Within HSE06, Nb$_8$SnTi$_7$La$_8$Ba$_{12}$O$_{60}$ (space group P3m1) is found to have a computed band-gap energy of 4.1 eV.
Within r2SCAN, interstitial H in V3SiC2 (space group P63/mmc) is found to have a single-atom hydrogen binding energy in the host of -1.05 eV, an excess volume of the cell with one added H atom over the pristine cell of 2.3 Å^3 and a Δμ$_{tot}$ of the cell upon incorporation of a single H atom of 0.32 μB.
Within r2SCAN, La2RuN3 (space group Immm) is found to have an average volume per atom of 16 Å³/atom.
the (11$\bar{2}$3) molybdenum triboride surface (space group R$\bar{3}$m) was studied in r2SCAN, where its r2SCAN-calculated oxygen adsorption energy ΔE_O equals -1.39 eV, its r2SCAN-calculated nitrogen adsorption energy ΔE_N equals -0.99 eV and its nitrogen adsorption energy minus oxygen adsorption energy with the r2SCAN meta-GGA functional equals 0.399 eV.